DFT results

(0 1 0) orthorhombic perovskite strontium metaplumbate surface, top layer O, then Pb, from the bulk band edges
functional: DFT (r2SCAN)
electron affinity: 5.21 eV

(1 1 0) Ag₂GeSe₂S surface [Cmc2₁], top layer SeS, then Ge, from the bulk band edges
functional: r2SCAN+rVV10
electron affinity: 5.10 eV